DFT results

MgRe2N4 [P-3m1]; r²SCAN; shear elastic modulus: 60 GPa; elastic modulus (E): 156 GPa
Mo3(P2O7)2 [P-1, triclinic]; r2SCAN+U; shear elastic modulus: 43 GPa; elastic modulus (E): 107 GPa